Crystal  Space group  System  Theory  Minimum Al–O interatomic distance in charge state +1 [Å]  off-center distance of the Al dopant, charge state +1 [Å]
orthorhombic ordered Mg0.5Zn0.5O  Pmc21, orthorhombic  Al_Zn center, alloy with ordered site occupancies  r²SCAN  1.79  0.01